Computed values

scheelite LuNbO4 in I41/a was studied in HSE06 hybrid DFT (remark: doubtful: it includes the strain energy of another functional's geometry), where its formation energy equals -3.26 eV per atom.